DFT results

| Compound | Space group | Method | Remark | E_f [eV atom⁻¹] |
|---|---|---|---|---|
| Ca2LaAu2 | P4/mbm | HSE06 | doubtful: it includes the strain energy of another functional's geometry | -0.6 |